First-principles data

Task: estimate the AM05 result for Hg3PbS3Te (Pmn21, No. 31) (remark: doubtful: it includes the strain energy of another functional's geometry).
Answer: formation energy -0.18 eV/atom

Q: What does DFT (r2SCAN) give for ZrIr2As2 (I4/mmm)?
A: The formation energy is -0.29 eV/atom.

Task: estimate the RPA@PBEsol result for VFe3 (Pm-3m, No. 221) (remark: doubtful: it includes the strain energy of another functional's geometry).
Answer: formation energy -0.01 eV/atom

Task: estimate the MS-B86bl result for ordered Hf0.5Zr1.5Hg (P4mm, No. 99).
Answer: formation energy -0.26 eV/atom